{"compound": "Pb2GeSi5", "space_group": "Cm, no. 8", "method": "PET-MAD-S 1.6 (machine-learned potential)", "volume per atom [A^3/atom]": 24.9}
{"compound": "Au3Cu3Sn5Bi", "space_group": "P3m1, no. 156", "system": "+2.4% biaxial strain in the (0001) plane", "method": "PET-OMAD-S (machine-learned potential)", "volume per atom [A^3/atom]": 21.4}
{"compound": "SrBaHfSnO6", "space_group": "P4/mmm, no. 123", "method": "MACE-MPA-0 (machine-learned potential)", "volume per atom [A^3/atom]": 14.4}
{"compound": "VWSi4", "space_group": "Cmmm, no. 65", "system": "-1% uniaxial strain along [100]", "method": "r²SCAN", "volume per atom [A^3/atom]": 12.9}